HSE03 gives a (11-20) slab of Ni2TeY2 [P-6m2] (4.0 Å thin film) a calculated electronic band gap of 0.00 eV.
PBEsol gives a (110) slab of FeW3 [Fm-3m] (4.4 Å thin film) a N(E) within ~0.2 eV of E_F of 1.172 states/eV per atom and a near-E_F spin polarization of 20.97 %.
r²SCAN predicts that Au2Bi3 [P63/mmc] has a lattice parameter along the a axis of 4.838 angstrom and a lattice parameter c of 13.54 angstrom.
r²SCAN predicts that a (110) slab of CdHg2Se2Te [Cmc2_1] (19.8 Å thin film) has a mean nearest-neighbour distance of 2.674 angstrom, a film thickness measured between the outermost atomic centers of 18.33 angstrom and a shortest interatomic distance of 2.591 angstrom.
vdW-DF gives Ag3GeSi2Y3 [P-62m] a N(E) within ~0.2 eV of E_F of 0.154 states/eV per atom.
HISS gives the (100) surface of V5W2Cr [I4/mmm] (4.2 Å film) a work function φ of 4.85 eV.
r²SCAN predicts that the (010) surface of MoAs2 [C2/m] (4.9 Å film) has a mean nearest-neighbour distance of 2.555 angstrom, a film thickness measured between the outermost atomic centers of 3.595 angstrom and a shortest interatomic distance of 2.508 angstrom.
PBEsol gives triclinic P4Ru a threshold energy for strong absorption (10 per micrometer) of 1.724 eV, a reflectance at 589 nm of 46.31 %, an optical constant n at 589 nm of 5.026, a k (589 nm) of 1.063, an optical constant n at 193 nm of 1.859 and a k (193 nm) of 3.075.
HSE06+BSE gives a free-standing 2D crystal of BrSbTe [P3m1] (number of layers: 1) an exciton binding energy (lowest direct state) of 0.547 eV and an E_opt (first bright exciton) of 1.921 eV.
LDA gives B2C2FeMn3 [Pm] a magnetic moment per atom of 0.76 μ_B/atom.
rev-vdW-DF2 gives a (110) slab of AgCu2Mg3 [P4/mmm] (8.8 Å thin film) (remark: doubtful: it includes the strain energy of another functional's geometry) a surface energy of 1.05 J m⁻².
r²SCAN predicts that substitutional Sb on the Bi site (SbBi) in BiInMg2 [P4/mmm] (substitution level 1/8) has a lattice parameter along the a axis of 4.855 angstrom, a lattice parameter c of 4.201 angstrom, a ⟨d⟩ from the doped site to its 12 NNs of 3.251 angstrom and a ΔV/V (per-atom volumes) of -0.628 %.